We ran transition-state theory on rev-vdW-DF2//r²SCAN+rVV10 on the reaction Si(OH)(OtBu)3 → Si(OH)(OtBu)2* + OtBu* (Si(OH)(OtBu)3 = tris(tert-butoxy)(hydroxy)silane) at a full inhibitor layer of (dimethylamino)trimethylsilane (bound by SiMe3(NMe2) → SiC5H14N* + ½ H2; 2.0 per nm²), less one molecule per cell, on bare W(110) surface (supercell area 1.48 nm², p_gas = 10 Pa) (remark: not checked against measurements; an unconfirmed saddle; the product can fall back, so it assumes a further step that takes 1 s; with estimated vibrations) and found that its log10 of the site-normalised net rate (s⁻¹) at 150 °C, parallel reactions not considered is -16.4, its log10 of the site-normalised net rate (s⁻¹) at 250 °C, parallel reactions not considered is -16.4 and its log10 of the site-normalised net rate (s⁻¹) at 350 °C, parallel reactions not considered is -16.4.